- Mg4Pt2GaSi (P-6m2, hexagonal): r²SCAN N(E) within ~0.4 eV of E_F 0.170 states/eV per atom